According to r2SCAN, Li2GdDyF8 [I-4] has a site-projected moment m(Gd), neglecting Dy-4f moments of 6.87 μ_B.